Calculated properties

When TbCdBiTe (P3m1) is calculated with r2SCAN (remark: 4f moments left out), the net magnetic moment is 0.00 μB/atom.
We ran vdW-DF3-opt2 on Ag2I3Br4 (R-3m) and found that its net magnetic moment is 0.00 μB/atom.
We ran r2SCAN on CaHgOBr2 (P21/c) and found that its net magnetic moment is 0.00 μB/atom.
We ran r2SCAN on Na3BiO3 (I-43m) and found that its net magnetic moment is 0.00 μB/atom.
When Zr3Al2C4 (R-3m) is calculated with PBE, the net magnetic moment is 0.00 μB/atom.
We ran HSE06 on Rb4LiBiSe (R3m) and found that its net magnetic moment is 0.00 μB/atom.
We ran r²SCAN+rVV10 on Rb2O2 (Immm) and found that its net magnetic moment is 0.00 μB/atom.
We ran r2SCAN on Sr8Al12O21Te2 (Cm) and found that its net magnetic moment is 0.00 μB/atom.